Relaxed structures from a DFT study of interstitial H near the interface of h-BN on monolayer WSe2

They can include metastable forms and reference structures, such as a clean host or a free molecule. Learned potentials proposed many of the starting structures, and made any amorphous part.

A periodic cell (B84HN84Se32W16, charge -1), relaxed in r2SCAN+rVV10:
217
Lattice="13.1978 0 0 0 11.4296 0 0 0 16.7688" pbc="T T T"
Se 7.912 9.415 1.301
Se 4.594 3.681 1.546
Se 7.892 3.725 1.55
Se 1.296 9.418 1.546
Se 2.95 0.829 1.566
Se 6.267 0.834 1.579
Se 9.511 0.839 1.587
Se 12.837 0.832 1.567
Se 1.293 3.681 1.574
Se 11.194 3.696 1.552
Se 2.93 6.537 1.562
Se 12.849 6.547 1.557
Se 6.222 6.592 1.589
Se 9.548 6.578 1.575
Se 4.607 9.383 1.582
Se 11.18 9.392 1.582
W 2.961 2.732 3.231
W 12.83 2.736 3.23
W 6.26 2.79 3.223
W 9.533 2.797 3.224
W 1.287 5.594 3.232
W 4.546 5.564 3.225
W 7.891 5.609 3.22
W 11.224 5.59 3.225
W 2.9 8.43 3.225
W 12.883 8.438 3.226
W 9.382 8.55 3.204
W 6.436 8.582 3.203
W 7.885 11.112 3.204
W 1.294 11.309 3.23
W 4.595 11.309 3.223
W 11.19 11.315 3.223
Se 9.494 0.826 4.847
Se 6.225 6.606 4.843
Se 2.955 0.822 4.893
Se 6.281 0.827 4.854
Se 12.829 0.83 4.891
Se 1.294 3.679 4.889
Se 4.602 3.683 4.91
Se 7.893 3.728 4.898
Se 11.188 3.698 4.904
Se 2.935 6.542 4.895
Se 12.842 6.548 4.9
Se 9.542 6.598 4.857
Se 1.297 9.415 4.911
Se 4.628 9.374 4.851
Se 11.165 9.385 4.854
Se 7.912 9.414 5.075
B 2.299 0.754 8.336
B 8.898 0.754 8.348
B 6.541 1.569 8.344
B 13.139 1.569 8.336
N 1.356 1.842 8.336
N 7.955 1.842 8.344
B 4.184 2.386 8.339
B 10.783 2.386 8.335
N 5.598 2.658 8.344
N 12.197 2.658 8.337
B 1.826 3.203 8.337
B 8.425 3.203 8.34
N 3.24 3.475 8.342
N 9.839 3.475 8.341
B 6.069 4.019 8.34
B 12.668 4.019 8.336
B 3.712 4.835 8.341
B 10.311 4.835 8.34
N 5.126 5.108 8.342
N 11.725 5.108 8.34
B 5.599 6.469 8.341
B 12.197 6.469 8.338
B 3.241 7.284 8.341
N 4.655 7.557 8.345
N 11.254 7.557 8.345
B 0.884 8.101 8.339
N 2.299 8.373 8.341
B 11.725 8.918 8.343
N 13.139 9.189 8.344
B 2.77 9.734 8.338
B 0.413 10.55 8.34
N 1.827 10.823 8.34
N 6.069 0.208 8.379
N 12.668 0.208 8.366
N 3.714 1.026 8.363
N 10.312 1.026 8.364
N 0.884 4.292 8.363
N 7.482 4.292 8.367
B 1.356 5.652 8.36
B 7.955 5.652 8.363
N 2.77 5.923 8.368
N 9.369 5.923 8.371
N 0.414 6.741 8.363
N 7.013 6.741 8.374
B 9.84 7.284 8.352
B 7.483 8.101 8.364
N 8.898 8.373 8.378
B 5.126 8.918 8.351
N 6.54 9.189 8.38
B 9.369 9.734 8.363
N 4.183 10.007 8.369
N 10.782 10.007 8.375
B 7.012 10.55 8.366
N 8.426 10.823 8.377
B 4.655 11.367 8.363
B 11.254 11.367 8.361
B 6.061 0.214 11.613
B 12.665 0.211 11.612
N 2.294 0.755 11.617
N 8.893 0.756 11.605
B 3.707 1.028 11.614
B 10.309 1.028 11.607
N 6.536 1.571 11.622
N 13.135 1.571 11.616
B 1.351 1.844 11.612
B 7.949 1.846 11.611
N 4.179 2.387 11.618
N 10.778 2.387 11.615
B 5.592 2.66 11.617
B 12.193 2.66 11.61
N 1.823 3.204 11.614
N 8.421 3.204 11.621
B 3.236 3.476 11.612
B 9.836 3.476 11.613
N 6.065 4.02 11.621
N 12.664 4.02 11.612
B 0.88 4.292 11.609
B 7.478 4.291 11.617
N 3.708 4.837 11.616
N 10.307 4.836 11.615
B 5.121 5.107 11.615
B 11.722 5.108 11.609
N 1.351 5.653 11.614
N 7.95 5.653 11.622
B 2.765 5.925 11.611
B 9.365 5.922 11.607
N 5.593 6.469 11.62
N 12.193 6.469 11.614
B 0.41 6.741 11.61
B 7.006 6.737 11.613
N 3.236 7.286 11.615
N 9.837 7.285 11.603
B 4.648 7.556 11.607
B 11.253 7.557 11.606
N 0.88 8.102 11.614
N 7.479 8.104 11.615
B 2.294 8.374 11.61
B 8.897 8.369 11.583
N 5.121 8.918 11.603
N 11.721 8.919 11.617
B 6.529 9.189 11.583
B 13.137 9.191 11.612
N 2.765 9.735 11.614
N 9.363 9.735 11.614
B 4.176 10.008 11.606
B 10.783 10.008 11.611
N 0.408 10.552 11.616
N 7.008 10.55 11.615
B 1.822 10.824 11.612
B 8.424 10.83 11.584
N 4.651 11.368 11.62
N 11.249 11.368 11.618
H 7.941 9.464 13.601
N 7.943 9.462 14.64
B 12.659 0.211 14.924
N 0.873 0.48 14.905
B 3.698 1.025 14.922
N 5.116 1.297 14.915
N 11.715 1.299 14.92
B 1.345 1.841 14.912
N 2.76 2.113 14.902
N 9.36 2.117 14.941
B 5.586 2.661 14.908
B 12.189 2.66 14.901
N 0.403 2.928 14.895
N 7.001 2.933 14.927
B 3.231 3.474 14.894
B 9.835 3.477 14.92
N 4.647 3.747 14.864
N 11.245 3.746 14.871
B 0.876 4.288 14.905
B 7.475 4.293 14.936
N 2.289 4.561 14.897
N 8.889 4.563 14.931
B 5.115 5.105 14.908
B 11.721 5.103 14.905
N 6.531 5.381 14.919
N 13.131 5.376 14.897
B 2.756 5.921 14.916
N 4.173 6.193 14.921
N 10.776 6.193 14.934
B 0.404 6.736 14.915
N 1.815 7.01 14.901
N 12.659 7.827 14.92
B 8.924 8.33 14.929
B 2.281 8.37 14.904
N 3.697 8.643 14.93
N 10.303 8.641 14.948
B 6.473 9.18 14.934
B 13.13 9.188 14.907
N 1.343 9.46 14.866
B 10.78 10.006 14.95
N 12.184 10.277 14.917
B 1.812 10.82 14.903
B 8.435 10.877 14.933
N 3.227 11.093 14.918
B 6.053 0.216 14.955
N 7.475 0.485 14.957
B 10.308 1.037 14.958
B 7.948 1.856 14.961
B 9.367 5.914 14.959
B 6.998 6.734 14.952
N 8.417 7.01 14.951
B 11.255 7.546 14.953
B 4.63 7.551 14.955
N 6.054 7.829 14.953
B 4.157 10.004 14.956
N 5.583 10.279 14.957
N 9.832 11.097 14.952

A periodic cell (B84HN84Se32W16, net moment 1 μB), relaxed in r2SCAN+rVV10:
217
Lattice="13.1978 0 0 0 11.4296 0 0 0 16.7688" pbc="T T T"
Se 2.61 0.464 1.577
Se 5.912 0.461 1.571
Se 9.209 0.464 1.577
Se 12.511 0.461 1.577
Se 0.965 3.321 1.578
Se 4.259 3.316 1.578
Se 7.564 3.32 1.577
Se 10.859 3.317 1.577
Se 2.612 6.176 1.577
Se 5.909 6.178 1.577
Se 9.211 6.175 1.576
Se 12.509 6.178 1.577
Se 0.96 9.032 1.577
Se 4.264 9.035 1.578
Se 7.559 9.031 1.577
Se 10.863 9.035 1.577
W 2.612 2.367 3.244
W 5.913 2.365 3.238
W 9.212 2.367 3.244
W 12.512 2.367 3.24
W 0.962 5.225 3.242
W 4.262 5.223 3.242
W 7.561 5.225 3.241
W 10.861 5.223 3.242
W 2.614 8.082 3.24
W 5.912 8.081 3.244
W 9.213 8.081 3.239
W 12.511 8.082 3.244
W 0.963 10.938 3.242
W 4.263 10.94 3.24
W 7.561 10.939 3.24
W 10.86 10.94 3.241
Se 2.611 0.461 4.907
Se 5.91 0.463 4.904
Se 9.209 0.461 4.906
Se 12.509 0.463 4.905
Se 0.961 3.32 4.908
Se 4.266 3.317 4.907
Se 7.559 3.319 4.906
Se 10.864 3.318 4.907
Se 2.611 6.178 4.906
Se 5.91 6.176 4.907
Se 9.209 6.178 4.905
Se 12.509 6.176 4.907
Se 0.965 9.033 4.907
Se 4.261 9.035 4.906
Se 7.565 9.033 4.906
Se 10.859 9.034 4.907
B 4.75 0.04 8.342
B 2.392 0.856 8.334
B 8.991 0.855 8.329
N 3.807 1.129 8.33
N 10.406 1.128 8.335
B 0.035 1.672 8.347
B 6.634 1.671 8.335
N 1.449 1.944 8.337
N 8.049 1.944 8.327
B 4.277 2.489 8.331
B 10.876 2.489 8.338
N 5.692 2.761 8.321
N 12.291 2.761 8.334
B 1.92 3.305 8.344
B 8.519 3.305 8.337
N 3.334 3.577 8.348
N 9.933 3.577 8.349
B 6.163 4.122 8.329
B 12.762 4.122 8.34
N 0.978 4.395 8.348
N 7.577 4.395 8.338
N 5.22 5.209 8.338
N 11.818 5.209 8.346
B 8.049 5.755 8.349
B 5.692 6.57 8.334
B 12.291 6.57 8.342
N 0.507 6.843 8.343
N 7.106 6.843 8.334
B 3.335 7.386 8.345
B 9.934 7.386 8.345
N 4.749 7.659 8.332
N 11.348 7.659 8.339
B 0.978 8.204 8.341
B 7.577 8.204 8.332
N 2.392 8.475 8.33
N 8.991 8.475 8.326
B 5.22 9.02 8.335
B 11.819 9.02 8.344
N 6.633 9.292 8.34
B 2.863 9.836 8.332
B 9.462 9.836 8.33
N 4.277 10.109 8.335
N 10.876 10.109 8.342
B 7.105 10.653 8.345
N 1.92 10.924 8.339
N 8.519 10.924 8.332
B 11.348 0.04 8.351
N 6.163 0.311 8.358
N 12.762 0.311 8.372
B 3.805 4.938 8.355
B 10.404 4.938 8.357
B 1.45 5.755 8.357
N 2.864 6.026 8.373
N 9.463 6.026 8.371
N 0.034 9.292 8.352
B 0.506 10.653 8.356
N 4.739 0.042 11.552
N 11.345 0.043 11.614
B 6.16 0.316 11.603
B 12.758 0.315 11.614
N 2.387 0.86 11.598
N 8.988 0.86 11.594
B 3.8 1.132 11.58
B 10.402 1.132 11.609
N 0.032 1.676 11.617
N 6.633 1.683 11.551
B 1.445 1.949 11.611
B 8.047 1.951 11.578
N 4.275 2.492 11.595
N 10.873 2.493 11.615
B 5.689 2.768 11.579
B 12.287 2.765 11.617
N 1.918 3.309 11.617
N 8.518 3.31 11.596
B 3.332 3.581 11.612
B 9.932 3.582 11.608
N 6.16 4.127 11.595
N 12.759 4.125 11.618
B 0.975 4.397 11.619
B 7.574 4.398 11.599
N 3.803 4.942 11.618
N 10.403 4.942 11.614
B 5.217 5.215 11.609
B 11.817 5.214 11.616
N 1.447 5.758 11.622
N 8.046 5.758 11.609
B 2.861 6.03 11.619
B 9.46 6.03 11.609
N 5.689 6.575 11.613
N 12.288 6.574 11.618
B 0.504 6.846 11.618
B 7.103 6.846 11.605
N 3.332 7.391 11.616
N 9.931 7.391 11.609
B 4.746 7.663 11.609
B 11.345 7.663 11.613
N 0.975 8.207 11.616
N 7.575 8.206 11.594
B 2.388 8.479 11.609
B 8.989 8.479 11.597
N 5.217 9.024 11.594
N 11.817 9.023 11.614
B 0.033 9.296 11.613
B 6.633 9.293 11.577
N 2.859 9.839 11.595
N 9.461 9.839 11.593
B 4.272 10.111 11.578
B 10.874 10.112 11.606
N 0.503 10.656 11.613
N 7.107 10.651 11.552
B 1.917 10.928 11.6
B 8.519 10.927 11.577
H 6.16 0.317 13.383
B 6.158 0.319 14.798
B 12.758 0.32 14.916
N 0.973 0.592 14.917
B 3.796 1.14 14.949
B 10.403 1.136 14.935
N 11.816 1.409 14.914
B 1.441 1.954 14.921
B 8.049 1.954 14.943
N 9.462 2.227 14.949
B 5.683 2.774 14.927
B 12.285 2.77 14.897
N 0.5 3.042 14.889
N 7.1 3.038 14.896
B 3.328 3.587 14.935
B 9.931 3.587 14.919
N 4.741 3.862 14.92
N 11.344 3.859 14.892
B 0.971 4.402 14.904
B 7.572 4.399 14.902
N 2.385 4.674 14.923
N 8.986 4.673 14.912
B 5.214 5.219 14.919
B 11.814 5.219 14.899
N 0.03 5.49 14.899
N 6.629 5.487 14.907
B 2.856 6.035 14.922
B 9.457 6.034 14.908
N 4.27 6.306 14.927
N 10.87 6.307 14.906
B 7.101 6.847 14.922
B 0.5 6.851 14.91
N 1.913 7.123 14.909
N 8.514 7.123 14.903
B 4.742 7.665 14.932
B 11.342 7.668 14.902
N 6.157 7.934 14.949
N 12.756 7.94 14.915
B 2.385 8.482 14.902
B 8.985 8.484 14.892
N 3.797 8.751 14.911
N 10.399 8.755 14.882
B 0.031 9.3 14.907
B 6.628 9.294 14.944
N 1.445 9.573 14.89
N 8.043 9.573 14.902
B 4.27 10.11 14.933
B 10.874 10.115 14.907
N 12.287 10.388 14.912
B 1.917 10.933 14.906
B 8.521 10.933 14.936
N 3.331 11.205 14.915
N 9.935 11.204 14.928
N 7.589 0.594 14.969
N 5.203 1.421 14.963
N 2.853 2.228 14.951
N 5.681 10.372 14.969

A periodic cell (B84HN84Se32W16, charge +1), relaxed in HSE06+D3(BJ):
217
Lattice="13.1978 0 0 0 11.4296 0 0 0 16.7688" pbc="T T T"
Se 1.771 0.326 1.59
Se 5.069 0.326 1.584
Se 8.378 0.329 1.585
Se 11.676 0.323 1.59
Se 0.122 3.179 1.592
Se 3.42 3.18 1.59
Se 6.721 3.179 1.587
Se 10.025 3.18 1.591
Se 1.772 6.035 1.589
Se 5.071 6.034 1.584
Se 8.377 6.031 1.585
Se 11.675 6.038 1.59
Se 0.124 8.896 1.591
Se 3.415 8.896 1.585
Se 6.723 8.895 1.567
Se 10.027 8.896 1.585
W 1.773 2.228 3.239
W 5.073 2.228 3.234
W 8.373 2.23 3.235
W 11.673 2.227 3.239
W 0.125 5.085 3.239
W 3.424 5.086 3.235
W 6.724 5.085 3.232
W 10.025 5.085 3.236
W 1.773 7.941 3.236
W 5.072 7.943 3.223
W 8.374 7.942 3.223
W 11.672 7.942 3.236
W 0.126 10.8 3.239
W 3.423 10.8 3.234
W 6.725 10.802 3.223
W 10.024 10.8 3.234
Se 1.776 0.323 4.886
Se 5.078 0.32 4.878
Se 8.369 0.322 4.879
Se 11.672 0.32 4.887
Se 0.122 3.179 4.889
Se 3.425 3.181 4.884
Se 6.721 3.181 4.883
Se 10.021 3.181 4.885
Se 1.776 6.037 4.886
Se 5.074 6.044 4.878
Se 8.373 6.041 4.879
Se 11.671 6.039 4.887
Se 0.124 8.894 4.885
Se 3.426 8.893 4.879
Se 6.723 8.896 4.867
Se 10.016 8.893 4.879
B 2.475 0.441 8.272
B 9.075 0.442 8.269
N 3.889 0.714 8.273
N 10.488 0.714 8.276
B 0.119 1.258 8.274
B 6.718 1.258 8.266
N 1.533 1.53 8.277
N 8.132 1.531 8.272
B 4.36 2.074 8.284
B 10.96 2.074 8.288
N 5.775 2.345 8.271
N 12.374 2.345 8.278
B 2.005 2.891 8.289
B 8.604 2.891 8.285
N 3.419 3.162 8.309
N 10.018 3.162 8.31
B 6.247 3.706 8.269
B 12.846 3.706 8.276
N 1.062 3.979 8.28
N 7.661 3.979 8.274
B 3.89 4.522 8.285
B 10.489 4.522 8.287
N 5.304 4.795 8.273
N 11.903 4.794 8.279
B 1.533 5.34 8.275
B 8.133 5.34 8.269
N 2.948 5.611 8.274
N 9.547 5.611 8.273
B 5.775 6.156 8.267
B 12.374 6.156 8.275
N 0.59 6.428 8.278
N 7.189 6.428 8.271
B 3.418 6.972 8.267
B 10.018 6.972 8.268
N 4.832 7.245 8.27
N 11.431 7.245 8.275
B 1.061 7.789 8.287
B 7.661 7.788 8.278
N 2.475 8.06 8.272
N 9.074 8.06 8.27
B 5.304 8.605 8.278
B 11.903 8.605 8.286
N 0.119 8.877 8.309
N 6.718 8.877 8.303
B 2.947 9.421 8.269
B 9.547 9.421 8.267
N 4.362 9.694 8.271
N 10.961 9.694 8.275
B 0.59 10.237 8.287
B 7.19 10.238 8.277
N 2.005 10.509 8.275
N 8.604 10.509 8.271
B 4.832 11.055 8.267
B 11.432 11.055 8.273
N 6.248 11.326 8.269
N 12.846 11.326 8.276
B 6.717 8.882 11.523
N 2.474 0.446 11.619
N 9.073 0.445 11.612
B 3.886 0.72 11.609
B 10.489 0.719 11.615
N 0.118 1.263 11.624
N 6.716 1.261 11.611
B 1.531 1.535 11.62
B 8.131 1.535 11.61
N 4.36 2.078 11.619
N 10.959 2.079 11.624
B 5.772 2.351 11.613
B 12.373 2.351 11.621
N 2.003 2.895 11.623
N 8.601 2.894 11.621
B 3.416 3.167 11.618
B 10.017 3.167 11.619
N 6.245 3.711 11.619
N 12.844 3.712 11.625
B 1.06 3.984 11.621
B 7.659 3.982 11.614
N 3.888 4.528 11.619
N 10.487 4.528 11.622
B 5.301 4.797 11.61
B 11.902 4.8 11.621
N 1.532 5.344 11.623
N 8.13 5.344 11.612
B 2.945 5.615 11.615
B 9.546 5.615 11.611
N 5.774 6.16 11.602
N 12.373 6.161 11.623
B 0.59 6.433 11.62
B 7.187 6.427 11.589
N 3.418 6.977 11.611
N 10.016 6.977 11.612
B 4.828 7.244 11.589
B 11.432 7.249 11.615
N 1.062 7.794 11.621
N 7.659 7.794 11.582
B 2.474 8.065 11.61
B 9.079 8.065 11.589
N 5.304 8.61 11.582
N 11.902 8.61 11.62
B 0.119 8.883 11.618
N 2.947 9.426 11.611
N 9.545 9.426 11.602
B 4.356 9.701 11.588
B 10.963 9.699 11.611
N 0.59 10.243 11.622
N 7.188 10.241 11.582
B 2.002 10.516 11.614
B 8.607 10.517 11.589
N 4.831 11.059 11.601
N 11.431 11.059 11.62
B 6.242 11.335 11.588
B 12.845 11.332 11.619
H 6.72 8.883 13.652
N 6.719 8.883 14.688
N 3.422 3.167 14.932
N 10.021 3.167 14.941
B 7.704 7.746 14.946
B 5.242 8.599 14.945
N 0.117 8.88 14.936
B 7.212 10.304 14.946
B 2.473 0.446 14.972
B 9.085 0.46 14.995
N 3.893 0.717 14.97
N 10.491 0.72 14.979
B 0.121 1.261 14.968
B 6.724 1.28 14.997
N 1.536 1.533 14.963
N 8.135 1.538 14.989
B 4.362 2.082 14.96
B 10.966 2.08 14.96
N 12.377 2.349 14.965
N 5.777 2.355 14.982
B 2.006 2.894 14.951
B 8.612 2.899 14.971
B 6.252 3.714 14.984
B 12.85 3.708 14.967
N 1.065 3.982 14.962
N 7.666 3.984 14.986
B 3.889 4.526 14.961
B 10.497 4.523 14.964
N 5.307 4.803 14.975
N 11.907 4.797 14.969
B 1.531 5.341 14.973
B 8.145 5.333 14.997
N 2.948 5.614 14.979
N 9.552 5.613 14.988
B 5.773 6.154 14.985
B 12.378 6.156 14.975
N 0.591 6.431 14.97
N 7.193 6.431 14.989
B 3.403 6.971 14.995
B 10.032 6.966 14.996
N 11.434 7.247 14.98
N 4.829 7.25 14.99
B 1.055 7.79 14.963
N 2.472 8.063 14.986
N 9.078 8.061 14.991
B 11.905 8.607 14.961
B 2.93 9.424 14.993
B 9.557 9.427 14.984
N 4.358 9.699 14.987
N 10.958 9.698 14.972
B 0.586 10.241 14.959
N 2.002 10.513 14.976
N 8.606 10.518 14.988
B 4.828 11.067 14.983
B 11.434 11.061 14.975
N 6.251 11.336 14.991
N 12.845 11.33 14.967

A periodic cell (B84HN84Se32W16, net moment 1 μB), relaxed in HSE06+D3(BJ):
217
Lattice="13.1978 0 0 0 11.4296 0 0 0 16.7688" pbc="T T T"
Se 2.004 1.301 1.602
Se 5.299 1.296 1.603
Se 8.603 1.301 1.603
Se 11.898 1.296 1.601
Se 0.348 4.157 1.601
Se 3.651 4.158 1.603
Se 6.947 4.157 1.602
Se 10.249 4.158 1.602
Se 2 7.011 1.601
Se 5.304 7.016 1.603
Se 8.598 7.011 1.602
Se 11.902 7.016 1.602
Se 0.351 9.873 1.602
Se 3.647 9.873 1.602
Se 6.95 9.873 1.598
Se 10.246 9.872 1.603
W 6.952 0.346 3.249
W 10.25 0.346 3.25
W 8.6 3.207 3.25
W 11.898 3.203 3.25
W 0.352 6.061 3.25
W 6.95 6.061 3.25
W 10.252 6.063 3.25
W 5.302 8.922 3.249
W 8.597 8.918 3.249
W 0.353 0.348 3.25
W 3.651 0.346 3.25
W 2.001 3.206 3.25
W 5.299 3.203 3.25
W 3.653 6.063 3.25
W 2 8.917 3.25
W 11.899 8.921 3.25
Se 2.004 1.301 4.898
Se 5.299 1.296 4.898
Se 8.603 1.301 4.896
Se 11.898 1.296 4.898
Se 0.348 4.157 4.898
Se 3.651 4.158 4.898
Se 6.947 4.157 4.898
Se 10.25 4.158 4.897
Se 1.999 7.011 4.898
Se 5.304 7.016 4.897
Se 8.598 7.011 4.897
Se 11.902 7.016 4.897
Se 0.351 9.873 4.898
Se 3.648 9.872 4.897
Se 6.95 9.873 4.897
Se 10.246 9.872 4.897
B 2.408 0.165 8.282
B 9.007 0.165 8.268
N 3.823 0.437 8.264
N 10.422 0.437 8.264
B 0.052 0.982 8.299
B 6.651 0.982 8.279
N 1.465 1.253 8.311
N 8.064 1.253 8.293
B 4.295 1.798 8.275
B 10.894 1.798 8.28
N 5.709 2.071 8.287
N 12.308 2.071 8.3
B 1.937 2.613 8.302
B 8.537 2.613 8.291
N 3.351 2.885 8.284
N 9.95 2.885 8.281
B 6.18 3.431 8.285
B 12.779 3.431 8.298
N 0.996 3.702 8.307
N 7.595 3.702 8.293
B 3.823 4.247 8.278
B 10.422 4.247 8.279
N 5.237 4.519 8.275
N 11.836 4.519 8.284
B 1.466 5.063 8.289
B 8.065 5.063 8.275
N 2.88 5.336 8.285
N 9.479 5.336 8.278
B 5.708 5.88 8.277
B 12.307 5.88 8.29
N 0.523 6.152 8.28
N 7.122 6.151 8.262
B 3.351 6.696 8.295
B 9.95 6.696 8.29
N 4.765 6.968 8.299
N 11.364 6.968 8.308
B 0.995 7.512 8.286
B 7.594 7.512 8.265
N 2.409 7.785 8.297
N 9.008 7.785 8.282
B 5.237 8.328 8.282
B 11.836 8.328 8.296
N 0.052 8.6 8.286
N 6.651 8.6 8.261
B 2.881 9.145 8.286
B 9.48 9.145 8.275
N 4.295 9.417 8.286
N 10.894 9.417 8.291
B 0.523 9.961 8.278
B 7.122 9.961 8.254
N 1.938 10.234 8.277
N 8.537 10.234 8.256
B 4.765 10.778 8.266
B 11.365 10.778 8.276
N 6.179 11.051 8.259
N 12.778 11.05 8.281
B 6.647 8.596 11.523
N 7.12 9.963 11.477
B 8.541 10.237 11.523
B 6.173 11.057 11.524
N 2.407 0.167 11.625
N 9.006 0.166 11.565
B 3.82 0.44 11.604
B 10.421 0.439 11.603
N 0.05 0.983 11.635
N 6.649 0.983 11.566
B 1.464 1.256 11.634
B 8.063 1.255 11.58
N 4.292 1.799 11.614
N 10.891 1.799 11.625
B 5.705 2.072 11.603
B 12.306 2.072 11.635
N 1.936 2.616 11.637
N 8.534 2.615 11.613
B 3.349 2.888 11.631
B 9.948 2.888 11.624
N 6.177 3.432 11.621
N 12.776 3.432 11.639
B 0.993 3.704 11.64
B 7.591 3.704 11.62
N 3.821 4.249 11.633
N 10.419 4.249 11.631
B 5.235 4.52 11.626
B 11.834 4.521 11.636
N 1.464 5.065 11.639
N 8.063 5.065 11.62
B 2.878 5.337 11.634
B 9.477 5.337 11.622
N 5.706 5.881 11.613
N 12.305 5.882 11.635
B 0.521 6.154 11.637
B 7.12 6.152 11.601
N 3.35 6.698 11.625
N 9.948 6.698 11.613
B 4.763 6.969 11.603
B 11.363 6.97 11.624
N 0.993 7.514 11.634
N 7.591 7.514 11.564
B 2.407 7.786 11.626
B 9.006 7.786 11.579
N 5.235 8.33 11.566
N 11.834 8.331 11.623
B 0.051 8.603 11.631
N 2.879 9.147 11.614
N 9.478 9.147 11.564
B 4.292 9.419 11.58
B 10.893 9.419 11.602
N 0.522 9.964 11.632
B 1.936 10.236 11.625
N 4.764 10.78 11.565
N 11.363 10.78 11.613
B 12.777 11.052 11.629
H 7.121 9.96 13.505
B 7.121 9.959 14.882
B 2.405 0.164 14.992
B 9.012 0.163 15.028
N 3.816 0.438 15.027
N 10.426 0.437 15.024
B 0.051 0.98 14.969
B 6.645 0.983 15.018
N 8.062 1.248 14.979
N 1.463 1.252 14.957
B 4.291 1.798 15.009
B 10.894 1.797 14.992
N 5.704 2.073 15.002
N 12.307 2.07 14.966
B 1.934 2.612 14.966
B 8.534 2.608 14.973
N 3.348 2.884 14.988
N 9.949 2.883 14.981
B 6.178 3.429 14.99
B 12.777 3.429 14.964
N 0.993 3.701 14.957
N 7.593 3.697 14.972
B 3.82 4.245 14.992
B 10.42 4.244 14.98
N 5.234 4.516 14.997
N 11.834 4.517 14.975
B 1.463 5.061 14.974
B 8.064 5.057 14.994
N 2.876 5.333 14.982
N 9.477 5.333 14.982
B 5.705 5.875 15.005
B 12.305 5.878 14.97
N 0.521 6.15 14.981
N 7.12 6.143 15.025
B 3.348 6.692 14.976
B 9.948 6.695 14.972
N 4.76 6.961 14.987
N 11.362 6.966 14.954
B 0.995 7.51 14.975
B 7.591 7.504 15.032
N 2.408 7.783 14.966
N 9.006 7.784 14.99
B 5.234 8.32 15.015
B 11.838 8.325 14.974
N 0.053 8.598 14.978
B 2.881 9.143 14.978
B 9.485 9.144 15.021
N 4.295 9.415 14.988
N 10.899 9.414 14.996
B 0.524 9.959 14.987
N 1.937 10.232 14.988
B 4.76 10.78 15.033
B 11.367 10.776 15.006
N 12.779 11.049 14.988
N 6.643 8.579 15.062
N 8.555 10.235 15.065
N 6.165 11.063 15.064
